Calculations on GaN3ScY (P3m1, #156) with SevenNet-l3i5 (machine-learned potential) yield an elastic stiffness coefficient c44 of 77.07 GPa, a Poisson's ratio (Voigt–Reuss–Hill average) of 0.324, an aggregate compressional wave velocity VP of 7.126 km/s, a transverse acoustic velocity vT in polycrystalline form of 3.639 km/s and a θD^el of 529.2 K.

With SevenNet-l3i5 (machine-learned potential), we obtain for Al2C3Zr5 (R-3m, #166) an elastic stiffness coefficient c44 of 75.01 GPa.

With MACE-MPA-0 (machine-learned potential), we obtain for Mo3Ti (R-3m, #166) an elastic stiffness coefficient c44 of 105.2 GPa, a Poisson's ratio (Voigt–Reuss–Hill average) of 0.346, an aggregate compressional wave velocity VP of 6.421 km/s, a transverse acoustic velocity vT in polycrystalline form of 3.112 km/s and a θD^el of 414.3 K.

Calculations on Al4As3P (P-43m, #215) with PBEsol yield an elastic stiffness coefficient c44 of 52.96 GPa, a Poisson's ratio (Voigt–Reuss–Hill average) of 0.272, a HV (empirical estimate) of 6.163 GPa, an aggregate compressional wave velocity VP of 6.206 km/s, a transverse acoustic velocity vT in polycrystalline form of 3.474 km/s and a θD^el of 408.9 K.